single W atom on freestanding monolayer 1H-TaS2 with an O_S substitutional defect in the upper face, adsorption geometry, approach from the underside | rev-vdW-DF2 (remark: the same calculation in r2SCAN+rVV10 missed its lab check) | height above the mid-plane of the sheet -1.76 Å
one Ir adatom on free-standing monolayer h-BN with a Stone-Wales defect, adsorption geometry, approach from the underside | r²SCAN+rVV10 (remark: this method missed its lab check; the atom heals the defect) | height above the mid-plane of the sheet -1.70 Å
one K atom on free-standing monolayer 1T-ZrS2 with one S vacancy in the upper face, where it lands from above | r²SCAN+rVV10 (remark: this method missed its lab check) | height above the mid-plane of the sheet 3.31 Å
lone yttrium atom on a free-standing one-layer GaS membrane with one missing S atom in the top face, at the energy maximum along the penetration reaction coordinate | r²SCAN+rVV10 (remark: the highest hop lies on one face, not in the crossing) | height above the mid-plane of the sheet -4.00 Å | atoms-in-molecules (AIM) charge on Y 1.49 e | atomic moment of yttrium by Hirshfeld analysis 0.81 μ_B | total spin magnetic moment 1 μ_B | closest Y–S distance 2.55 Å | closest Y–Ga distance 3.18 Å